Calculated properties

4H-silicon carbide, point defect Ag_Si, 4H polytype, charge -1, spin 1, on the hexagonal site of Si, about C3v symmetry, nucleus: C with 3 Si at 1.83 to 1.84 Å and 1 Ag at 2.14 Å, with the most spin, mean of 3 alike by r2SCAN on HSE06 geometries (remark: in a test radical the isotropic part was over 25% off the all-electron value) => isotropic ¹³C hyperfine coupling constant 31.8 MHz, ¹³C anisotropic hyperfine parameter b (A∥ = a + 2b) 17.2 MHz
C in Fd-3m, Os on C's site, charge +1, spin 1/2, about D2d symmetry, nucleus: C with 4 C at 1.51 to 1.56 Å, 2.59 Å from the atom with the most spin, mean of 8 alike by DD-PBE0 on HSE06 geometries => isotropic ¹³C hyperfine coupling constant 8.55 MHz, ¹³C anisotropic hyperfine parameter b (A∥ = a + 2b) 1.56 MHz, Voronoi atomic spin population ρ 0.008 electrons